Task: estimate the r2SCAN result for oxygen vacancy with incorporated hydrogen near the interface of amorphous SiO2 on amorphous InGaZnO4, model 2 (1.3 angstroms inside the InGaZnO4 (amorphous) from interface 2) (remark: one site in one model; a lower structure may be missing; the passivant doesn't stay bonded at the defect; binding against interstitial H probably comes from the glass's unlike sites, not an attraction; its depth differs with its charge; not checked against measurements).
Answer: binding energy (positive if bound) relative to interstitial H 5.0 Å into the amorphous InGaZnO4, Fermi level at mid-gap of amorphous InGaZnO4 0.86 eV